First-principles data

Calculations on Nb6InSi (Pm-3, cubic) with MACE-MPA-0 (machine-learned potential) yield a formation enthalpy of -0.18 eV per atom.
With r²SCAN, we obtain for Ba3Si2 (P43212, tetragonal) (remark: doubtful: it includes the strain energy of another functional's geometry) a formation enthalpy of -0.46 eV per atom.